Compound, Case, Functional, Remark, Result
amorphous Ta48Al12N40, "melt-quenched, atoms at rest", LDA + Kubo-Greenwood on PBEsol geometries, the same calculation in r2SCAN missed its lab check on glasses; a learned potential made the glass, ρ_res 262 μΩ cm
"aqueous conversion of [Zr(C4H4O6)(OH)(H2O)4]⁺ (distorted pentagonal bipyramidal, singlet, ligand bound by 1 alcohol O and 1 carboxyl O, protonated at alcohol O and carboxyl O) to [Zr(C4H4O6)(OH)(H2O)3]⁺ (capped trigonal prismatic, singlet, ligand bound by 1 alcohol OH and 2 carboxyl O, protonated at alcohol O and coordinated alcohol O)", "balanced by liquid water; ligand, in any protonation state: L-tartrate", r2SCAN-D4/SMD//B3LYP-D4 with no outer waters, not checked against measurements, ΔG°(25 °C) 12.2 kJ mol⁻¹
amorphous In-Ga-Zn-O (In:Ga:Zn = 3:1:1), "O atom (bonded to 4 In; 2.93 Å from the defect) at interstitial H (charge -1; as H on metal; nearest metals Zn at 1.9 Å, In at 1.9 Å, In at 2.1 Å, In at 3.1 Å and In at 3.2 Å)", HSE06 on r2SCAN geometries, such values missed their lab check; a learned potential made the glass; usually not the lowest form at this charge; includes a lasting rearrangement of the glass, nuclear quadrupole coupling constant C_Q of ¹⁷O 2.53 MHz
bare (110) face of RuAl, "C atom (bonded to H, 2 C and Co, and to Ru of the surface) of intact adsorbed CoCp2, adsorbate coverage of 1.00 per nm²", r2SCAN on r2SCAN+rVV10 geometries, "partly dissociated, with a bond stretched by over 18%; may be in another magnetic state; at best metastable, as a reacted form is lower", "ground-state QTAIM charge of C -0.20 e; QTAIM charge of C in the presence of the core hole, including the hole's charge -1.17 e; increase in the adsorbate's Bader electron population with the core hole (an overestimate of the charge transfer) 0.91"
diamond cubic silicon, "substitutional Au dopant adjacent to a substitutional Ga dopant, charge +1, spin 1/2, about Cs symmetry, nucleus: Si with 3 Si at 2.34 to 2.37 Å and 1 Ga at 2.39 Å, 6.12 Å from the atom with the most spin", r2SCAN on HSE06 geometries, the isotropic part lacks core polarization, isotropic hyperfine constant a(²⁹Si) -16.5 MHz; silicon-29 dipolar hyperfine coupling constant (A∥ − A_iso)/2 -4.88 MHz
amorphous SiO2 with 4.1 OH groups/nm², "surface O atom (bonded to Si, and to Mo of the adsorbate; level with the adsorbate-free surface's top heavy atom) beside the adsorbed product of the step O-H* + O-MoCl4* → (O)2MoCl3* + HCl (earlier: MoCl5 binds at O-H and loses Cl as HCl), adsorbate coverage of 0.69 per nm²", r2SCAN ΔSCF on r2SCAN+rVV10 geometries, "its lab check passed, but had no case like this; one small patch, and a learned potential made the glass; the surface is metastable, as it has a lower form; the product may have lower forms", "O 1s core ionization energy (relative to the vacuum level of the surface with no adsorbate, calibrated using one experimental peak) 538.74 eV; ΔBE(O 1s) vs. the substrate peak 0.53 eV; initial-state O 1s chemical shift referenced to the substrate signal 1.71 eV; final-state contribution to the O 1s core-level shift relative to the substrate peak -1.18 eV"
a-Ga-Zn-O (cation ratio Ga:Zn = 5:1), "Ga atom (bonded to 5 O at 1.87 to 1.95 Å), pristine structure from quench run 7", LAK on r2SCAN geometries, such values missed their lab check; a learned potential made the glass, quadrupole interaction constant C_Q of the ⁷¹Ga nucleus 24.3 MHz
the reaction 12 ScSi(s) + Sc(Me-amd)3(g) → 7 ScH2(s) + 6 ScN(s) + 12 SiC(s) + 13/2 H2(g), "Me-amd: N,N'-dimethylacetamidinate", rev-vdW-DF2, "this method missed its lab check, putting depositions too far uphill", "ΔE_rxn (electronic) -19.26 eV; free energy change of the reaction at 200 °C, 1 bar of each gas -23.01 eV; free energy change of the reaction at 300 °C, 1 bar of each gas -23.17 eV; free energy change of the reaction at 400 °C, 1 bar of each gas -23.35 eV"